Simulation summary

Task: estimate the r2SCAN+rVV10 result for amorphous Ca0.4Si0.38Al0.22Ox (remark: a learned potential made the glass).
Answer: harmonic heat capacity (500 K) 0.920 J/(g K) and harmonic heat capacity (600 K) 0.966 J/(g K)

Q: What does r2SCAN+rVV10 give for amorphous Hf0.57Ba0.43Ox (remark: a learned potential made the glass)?
A: The harmonic heat capacity (500 K) is 0.316 J/(g K) and the harmonic heat capacity (600 K) is 0.324 J/(g K).

Q: What does r²SCAN give for amorphous Co–B–P (57 at.% Co, 34 at.% B and 9 at.% P) (remark: a learned potential made the glass)?
A: The harmonic heat capacity (500 K) is 0.568 J/(g K) and the harmonic heat capacity (600 K) is 0.584 J/(g K).

Q: What does r2SCAN+rVV10 give for amorphous Hf56Si29Sc15 oxide (remark: a learned potential made the glass)?
A: The harmonic heat capacity (100 K) is 0.142 J/(g K), the harmonic heat capacity (150 K) is 0.215 J/(g K), the harmonic heat capacity (200 K) is 0.273 J/(g K), the harmonic heat capacity (250 K) is 0.319 J/(g K), the harmonic heat capacity (300 K) is 0.354 J/(g K) and the harmonic heat capacity (400 K) is 0.401 J/(g K).

Task: estimate the r²SCAN result for amorphous nickel-tungsten (70 at.% Ni and 30 at.% W) (remark: a learned potential made the glass; some cells are partly ordered).
Answer: harmonic heat capacity (500 K) 0.252 J/(g K) and harmonic heat capacity (600 K) 0.254 J/(g K)

Task: estimate the r2SCAN+rVV10 result for amorphous Hf0.52Sr0.19Si0.18Zr0.11Ox (remark: a learned potential made the glass).
Answer: harmonic heat capacity (100 K) 0.147 J/(g K), harmonic heat capacity (150 K) 0.215 J/(g K), harmonic heat capacity (200 K) 0.267 J/(g K), harmonic heat capacity (250 K) 0.307 J/(g K), harmonic heat capacity (300 K) 0.337 J/(g K) and harmonic heat capacity (400 K) 0.377 J/(g K)

Task: estimate the r²SCAN result for amorphous W–Si–N (56 at.% W, 5 at.% Si and 39 at.% N) (remark: a learned potential made the glass).
Answer: harmonic heat capacity (100 K) 0.0977 J/(g K), harmonic heat capacity (150 K) 0.129 J/(g K), harmonic heat capacity (200 K) 0.152 J/(g K), harmonic heat capacity (250 K) 0.169 J/(g K), harmonic heat capacity (300 K) 0.182 J/(g K) and harmonic heat capacity (400 K) 0.198 J/(g K)

Q: What does r2SCAN+rVV10 give for amorphous Si0.59Mg0.41Ox (remark: a learned potential made the glass)?
A: The harmonic heat capacity (500 K) is 1.01 J/(g K) and the harmonic heat capacity (600 K) is 1.07 J/(g K).

Task: estimate the r2SCAN+rVV10 result for amorphous Si79Al21 oxynitride with 21% N (remark: a learned potential made the glass).
Answer: harmonic heat capacity (100 K) 0.229 J/(g K), harmonic heat capacity (150 K) 0.385 J/(g K), harmonic heat capacity (200 K) 0.521 J/(g K), harmonic heat capacity (250 K) 0.636 J/(g K), harmonic heat capacity (300 K) 0.733 J/(g K) and harmonic heat capacity (400 K) 0.878 J/(g K)

Q: What does r2SCAN+rVV10 give for amorphous Ge–Te (18 at.% Ge and 82 at.% Te) (remark: a learned potential made the glass)?
A: The harmonic heat capacity (500 K) is 0.210 J/(g K) and the harmonic heat capacity (600 K) is 0.211 J/(g K).

Task: estimate the r2SCAN+rVV10 result for amorphous Zr44La22Al20Hf14 oxide (remark: a learned potential made the glass).
Answer: harmonic heat capacity (500 K) 0.479 J/(g K) and harmonic heat capacity (600 K) 0.495 J/(g K)

Q: What does r2SCAN+rVV10 give for amorphous Sb–Se (57 at.% Sb and 43 at.% Se) (remark: a learned potential made the glass)?
A: The harmonic heat capacity (100 K) is 0.191 J/(g K), the harmonic heat capacity (150 K) is 0.216 J/(g K), the harmonic heat capacity (200 K) is 0.226 J/(g K), the harmonic heat capacity (250 K) is 0.231 J/(g K), the harmonic heat capacity (300 K) is 0.234 J/(g K) and the harmonic heat capacity (400 K) is 0.237 J/(g K).

Task: estimate the r²SCAN result for amorphous Ti–Zr–Y–N (55 at.% Ti, 14 at.% Zr, 12 at.% Y and 19 at.% N) (remark: a learned potential made the glass; some cells are partly ordered).
Answer: harmonic heat capacity (500 K) 0.451 J/(g K) and harmonic heat capacity (600 K) 0.458 J/(g K)

Task: estimate the r2SCAN+rVV10 result for amorphous C35H34Si31 at 2.326 g/cm³ (remark: a learned potential made the glass).
Answer: harmonic heat capacity (100 K) 0.189 J/(g K), harmonic heat capacity (150 K) 0.366 J/(g K), harmonic heat capacity (200 K) 0.544 J/(g K), harmonic heat capacity (250 K) 0.712 J/(g K), harmonic heat capacity (300 K) 0.860 J/(g K) and harmonic heat capacity (400 K) 1.09 J/(g K)

Task: estimate the r2SCAN+rVV10 result for amorphous SnInWOx (Sn:In:W = 80:12:8) (remark: a learned potential made the glass).
Answer: harmonic heat capacity (100 K) 0.153 J/(g K), harmonic heat capacity (150 K) 0.227 J/(g K), harmonic heat capacity (200 K) 0.286 J/(g K), harmonic heat capacity (250 K) 0.330 J/(g K), harmonic heat capacity (300 K) 0.363 J/(g K) and harmonic heat capacity (400 K) 0.406 J/(g K)

Task: estimate the r2SCAN+rVV10 result for amorphous Sb52Sn12Te36 (remark: a learned potential made the glass).
Answer: harmonic heat capacity (100 K) 0.172 J/(g K), harmonic heat capacity (150 K) 0.187 J/(g K), harmonic heat capacity (200 K) 0.193 J/(g K), harmonic heat capacity (250 K) 0.196 J/(g K), harmonic heat capacity (300 K) 0.198 J/(g K) and harmonic heat capacity (400 K) 0.200 J/(g K)

Q: What does r2SCAN+rVV10 give for amorphous aluminum hafnium lanthanum oxynitride (Al0.67Hf0.17La0.16O0.76N0.55) (remark: a learned potential made the glass)?
A: The harmonic heat capacity (100 K) is 0.157 J/(g K), the harmonic heat capacity (150 K) is 0.249 J/(g K), the harmonic heat capacity (200 K) is 0.327 J/(g K), the harmonic heat capacity (250 K) is 0.390 J/(g K), the harmonic heat capacity (300 K) is 0.439 J/(g K) and the harmonic heat capacity (400 K) is 0.506 J/(g K).

Q: What does r2SCAN+rVV10 give for amorphous B2O3-BaO-Al2O3 (40 mol% BaO and 9 mol% Al2O3, balance B2O3) (remark: a learned potential made the glass)?
A: The harmonic heat capacity (500 K) is 0.687 J/(g K) and the harmonic heat capacity (600 K) is 0.734 J/(g K).

Task: estimate the r²SCAN result for amorphous Cu–Ti (74 at.% Cu and 26 at.% Ti) (remark: a learned potential made the glass; some cells are partly ordered).
Answer: harmonic heat capacity (500 K) 0.410 J/(g K) and harmonic heat capacity (600 K) 0.413 J/(g K)

Task: estimate the r2SCAN+rVV10 result for amorphous Ge–Te (21 at.% Ge and 79 at.% Te) (remark: a learned potential made the glass).
Answer: harmonic heat capacity (500 K) 0.213 J/(g K) and harmonic heat capacity (600 K) 0.213 J/(g K)

Task: estimate the r2SCAN+rVV10 result for amorphous Sn–Ge–Te (15 at.% Sn, 14 at.% Ge and 71 at.% Te) (remark: a learned potential made the glass).
Answer: harmonic heat capacity (500 K) 0.208 J/(g K) and harmonic heat capacity (600 K) 0.209 J/(g K)

Q: What does r2SCAN+rVV10 give for amorphous Al0.5La0.3Y0.13Ti0.07Ox (remark: a learned potential made the glass)?
A: The harmonic heat capacity (500 K) is 0.585 J/(g K) and the harmonic heat capacity (600 K) is 0.608 J/(g K).

Q: What does r2SCAN+rVV10 give for amorphous Ga0.67In0.18Zn0.09Al0.06Ox (remark: a learned potential made the glass)?
A: The harmonic heat capacity (100 K) is 0.196 J/(g K), the harmonic heat capacity (150 K) is 0.292 J/(g K), the harmonic heat capacity (200 K) is 0.367 J/(g K), the harmonic heat capacity (250 K) is 0.424 J/(g K), the harmonic heat capacity (300 K) is 0.467 J/(g K) and the harmonic heat capacity (400 K) is 0.522 J/(g K).

Task: estimate the r²SCAN result for amorphous Co–Ni–B (57 at.% Co, 27 at.% Ni and 16 at.% B) (remark: a learned potential made the glass; some cells are partly ordered).
Answer: harmonic heat capacity (500 K) 0.464 J/(g K) and harmonic heat capacity (600 K) 0.471 J/(g K)

Q: What does r2SCAN+rVV10 give for amorphous BCH (atomic ratio B:C:H = 55:28:17, density 2.052 g/cm³) (remark: a learned potential made the glass)?
A: The harmonic heat capacity (100 K) is 0.188 J/(g K), the harmonic heat capacity (150 K) is 0.409 J/(g K), the harmonic heat capacity (200 K) is 0.653 J/(g K), the harmonic heat capacity (250 K) is 0.893 J/(g K), the harmonic heat capacity (300 K) is 1.11 J/(g K) and the harmonic heat capacity (400 K) is 1.47 J/(g K).

Q: What does r²SCAN give for amorphous Fe74P21Ga5 (remark: a learned potential made the glass)?
A: The harmonic heat capacity (100 K) is 0.251 J/(g K), the harmonic heat capacity (150 K) is 0.343 J/(g K), the harmonic heat capacity (200 K) is 0.393 J/(g K), the harmonic heat capacity (250 K) is 0.422 J/(g K), the harmonic heat capacity (300 K) is 0.440 J/(g K) and the harmonic heat capacity (400 K) is 0.459 J/(g K).

Task: estimate the r²SCAN result for amorphous Ni–Ir–Ta (67 at.% Ni, 22 at.% Ir and 11 at.% Ta) (remark: a learned potential made the glass; some cells are partly ordered).
Answer: harmonic heat capacity (100 K) 0.150 J/(g K), harmonic heat capacity (150 K) 0.192 J/(g K), harmonic heat capacity (200 K) 0.212 J/(g K), harmonic heat capacity (250 K) 0.223 J/(g K), harmonic heat capacity (300 K) 0.230 J/(g K) and harmonic heat capacity (400 K) 0.237 J/(g K)

Task: estimate the r2SCAN+rVV10 result for amorphous tin indium oxide (In/(Sn+In) = 0.32) (remark: a learned potential made the glass).
Answer: harmonic heat capacity (500 K) 0.432 J/(g K) and harmonic heat capacity (600 K) 0.446 J/(g K)

Q: What does r²SCAN give for amorphous Co–Zr (84 at.% Co and 16 at.% Zr) (remark: a learned potential made the glass; some cells are partly ordered)?
A: The harmonic heat capacity (100 K) is 0.230 J/(g K), the harmonic heat capacity (150 K) is 0.300 J/(g K), the harmonic heat capacity (200 K) is 0.334 J/(g K), the harmonic heat capacity (250 K) is 0.352 J/(g K), the harmonic heat capacity (300 K) is 0.362 J/(g K) and the harmonic heat capacity (400 K) is 0.373 J/(g K).

Task: estimate the r2SCAN+rVV10 result for amorphous Sn0.72W0.18Si0.1Ox (remark: a learned potential made the glass).
Answer: harmonic heat capacity (500 K) 0.442 J/(g K) and harmonic heat capacity (600 K) 0.460 J/(g K)

Task: estimate the r2SCAN+rVV10 result for amorphous Si60Al40 oxynitride with 11% N (remark: a learned potential made the glass).
Answer: harmonic heat capacity (100 K) 0.245 J/(g K), harmonic heat capacity (150 K) 0.404 J/(g K), harmonic heat capacity (200 K) 0.541 J/(g K), harmonic heat capacity (250 K) 0.655 J/(g K), harmonic heat capacity (300 K) 0.750 J/(g K) and harmonic heat capacity (400 K) 0.892 J/(g K)

Task: estimate the r²SCAN result for amorphous W–Ni–B–P (35 at.% W, 25 at.% Ni, 15 at.% B and 25 at.% P) (remark: a learned potential made the glass).
Answer: harmonic heat capacity (500 K) 0.265 J/(g K) and harmonic heat capacity (600 K) 0.270 J/(g K)